Computed values

hexagonal Ca5La (P-6m2, #187); r2SCAN; density 2.21 g/cm³; energy above competing phases 5 meV/atom; cohesive energy 2.39 eV/atom; states at Fermi level 0.46 per eV per atom
tetragonal Sr2Cu6As5 (I4/mmm, #139); r2SCAN; magnetic moment 0.0 μB per atom